Calculated properties

TiMoNiAl5 in P2 was studied in DFT-PBEsol, where its electronic density of states near the Fermi level (within about 0.2 eV) equals 0.636 states/eV per atom.